DFT results

ordered Sc0.5In0.5N [R3m, no. 160] by DFT-PBEsol -> lattice parameter along the a axis 3.489 angstrom, lattice parameter c 16.88 angstrom, ρ 5.256 g/cm³, average nearest-neighbor distance ⟨d_NN⟩ 2.104 angstrom, distance from nitrogen to the closest atom in its first coordination shell 2.078 angstrom, largest N–ligand distance in the first coordination shell 2.168 angstrom
fcc Ca [Fm-3m] by DFT-PBEsol -> lattice parameter along the a axis 5.454 angstrom, ρ 1.641 g/cm³, average nearest-neighbor distance ⟨d_NN⟩ 3.857 angstrom, distance from calcium to the closest atom in its first coordination shell 3.857 angstrom, largest Ca–ligand distance in the first coordination shell 3.857 angstrom; vs observed: a = 5.582 Å (fcc), density 1.55 g/cm³ (fc cubic, 293 K)
NiSi2 [Fm-3m], at 10 GPa by DFT-PBEsol -> lattice parameter along the a axis 5.292 angstrom, ρ 5.148 g/cm³, average nearest-neighbor distance ⟨d_NN⟩ 2.291 angstrom, distance from silicon to the closest atom in its first coordination shell 2.291 angstrom, largest Si–ligand distance in the first coordination shell 2.291 angstrom, volume change -5.356 %; vs observed: NiSi2 (C1 (CaF2 type), Fm-3m) at ambient pressure: a = 5.41 Å; NiSi2 (cubic, Fm-3m) at ambient pressure: density 4.8 g/cm³ (calculated from X-ray lattice constants)
rocksalt RbF, at 3 GPa by DFT-PBEsol -> lattice parameter along the a axis 5.453 angstrom, ρ 4.280 g/cm³, average nearest-neighbor distance ⟨d_NN⟩ 2.726 angstrom, distance from fluorine to the closest atom in its first coordination shell 2.726 angstrom, largest F–ligand distance in the first coordination shell 2.726 angstrom, volume change -8.149 %; vs observed: RbF (cF8, Fm-3m) at ambient pressure: a = 5.64 Å; RbF (rock-salt, Fm-3m) at ambient pressure: density 3.74 g/cm³
rocksalt TaC by DFT-PBEsol -> lattice parameter along the a axis 4.444 angstrom, ρ 14.60 g/cm³, average nearest-neighbor distance ⟨d_NN⟩ 2.222 angstrom, mean nearest-neighbour (NN) distance of tantalum for a coordination number of 6 2.222 angstrom; vs observed: a = 4.445 Å (rock salt), density 14800 kg/m³ (rock salt)
hawleyite (CdS) by DFT-PBEsol -> lattice parameter along the a axis 5.834 angstrom, ρ 4.832 g/cm³, average nearest-neighbor distance ⟨d_NN⟩ 2.526 angstrom, mean nearest-neighbour (NN) distance of cadmium for a coordination number of 4 2.526 angstrom; vs observed: a = 5.832 Å (cubic, 300 K), density 4.82 g/cm³ (cubic)
CuPt-ordered In0.5Al0.5P [R3m, no. 160] by DFT-PBEsol -> lattice parameter along the a axis 4.009 angstrom, lattice parameter c 19.66 angstrom, ρ 3.709 g/cm³, average nearest-neighbor distance ⟨d_NN⟩ 2.407 angstrom
NaCl-type SrO by DFT-PBEsol -> lattice parameter along the a axis 5.133 angstrom, ρ 5.089 g/cm³, average nearest-neighbor distance ⟨d_NN⟩ 2.566 angstrom; vs observed: a = 5.14 Å (rock salt, 298 K), density 5.05 g/cm³ (cubic)